First-principles data

| formula | case | functional | remark | result |
|---|---|---|---|---|
| SiClCH2CHCH2* → CH2CHCH2* + SiCl* over Ni-terminated δ-Ni2Si (100) (b < a < c) | - | r2SCAN+rVV10//rev-vdW-DF2 | the same calculation in rev-vdW-DF2 missed its lab check; the surface itself rearranges | E_TS − E_IS, with the adsorbed reactant as initial state 0.76 eV |
| cyclo[BBB]* ring opening to BBB* over Rh(111) | - | r2SCAN+rVV10//rev-vdW-DF2 | the same calculation in rev-vdW-DF2 missed its lab check; the saddle has no imaginary mode on a rigid slab; the slab's lower magnetic state isn't used | E_TS − E_IS, with the adsorbed reactant as initial state 0.00 eV |
| the reaction C2H4* → CH2CH* + H* on Mo(111) | - | optB88-vdW//rev-vdW-DF2 | the same calculation in rev-vdW-DF2 missed its lab check | E_TS − E_IS, with the adsorbed reactant as initial state 0.74 eV; saddle-point energy with respect to the gaseous reactant -0.75 eV |
| surface reaction CH3C(CH2)C(CH3)CH2O_ads → CH3C(CH2)C(CH3)CHO_ads + H_ads on single-crystal Ru(10-15) | - | optB88-vdW//rev-vdW-DF2 | the same calculation in rev-vdW-DF2 missed its lab check | E_TS − E_IS, with the adsorbed reactant as initial state 0.82 eV |
| surface decomposition of SiICH3* to SiCH3* + I* on the Si termination of tetragonal-phase WSi2(112) | - | RPBE//rev-vdW-DF2 | the saddle is mainly another motion than the bond's breaking | E_TS − E_IS, with the adsorbed reactant as initial state 0.15 eV |
| dissociation step *Ni(CO)2 → *Ni(CO) + *CO on the (111) facet of Ni | - | optB88-vdW//rev-vdW-DF2 | the same calculation in rev-vdW-DF2 missed its lab check | E_TS − E_IS, with the adsorbed reactant as initial state 0.17 eV |
| the reaction CH3NHCH2CH2N(CH3)CH3* → CH3N(CH3)CH2CH2NCH3* + H* on Si-terminated CoSi2(111) | - | rev-vdW-DF2 | this method missed its lab check | E_TS − E_IS, with the adsorbed reactant as initial state 0.76 eV; saddle-point energy with respect to the gaseous reactant -1.01 eV |
| cleavage of bromine from surface-bound SiHBr2, with SiHBr and Br both staying adsorbed, on C54-TiSi2(111) terminated by silicon | - | optB88-vdW//rev-vdW-DF2 | the same calculation in rev-vdW-DF2 missed its lab check; the saddle has no imaginary mode on a rigid slab | E_TS − E_IS, with the adsorbed reactant as initial state 0.10 eV |
| H loss from adsorbed CH3NH2 to give CH3NH* and H* on β-Mo2N(001) with Mo/N termination | - | optB88-vdW//rev-vdW-DF2 | the same calculation in rev-vdW-DF2 missed its lab check | E_TS − E_IS, with the adsorbed reactant as initial state 1.09 eV; saddle-point energy with respect to the gaseous reactant -0.42 eV |
| reaction CH4* → CH3* + H* on Al-terminated RuAl(100) precovered with 5.6 CH3 per nm² | lateral cell area: 1.07 nm² | rev-vdW-DF2 | this method missed its lab check on clean surfaces' barriers | E_TS − E_IS, with the adsorbed reactant as initial state 1.48 eV; saddle-point energy with respect to the gaseous reactant 1.33 eV; ΔE_a,app (covered − clean), with gas-phase reference states -0.05 eV |
| dissociation of adsorbed PO into adsorbed O and P on Ir(211) | - | r2SCAN+rVV10//rev-vdW-DF2 | the same calculation in rev-vdW-DF2 missed its lab check | E_TS − E_IS, with the adsorbed reactant as initial state 0.91 eV |
| reaction Al(CH2CHCH2)(N(CH3)2)* → Al(N(CH3)2)* + CH2CHCH2* on Al/Ni-terminated NiAl(110) | - | rev-vdW-DF2 | this method missed its lab check | E_TS − E_IS, with the adsorbed reactant as initial state 0.91 eV |